DFT results

compound & symmetry & system & functional & remark & E_surf [J/m^2] \\
\hline
tetrataenite (NiFe) & - & (1 1 0) facet, film thickness 7.1 Å & vdW-DF2 & doubtful: it includes the strain energy of another functional's geometry & 2.10 \\
NiCu4 & C2/m & (001) surface, 16.3 Å film & EAM (force field) & - & 2.28 \\
gallium aluminum arsenide (GaAlAs2) & P3m1 & (11-20) facet, film thickness 6.0 Å & PET-OMat-S+D3(BJ) (machine-learned potential) & - & 0.84 \\
MnCo2 intermetallic & P-3m1 & (0001) facet, film thickness 11.9 Å & PBEsol & doubtful & 2.60 \\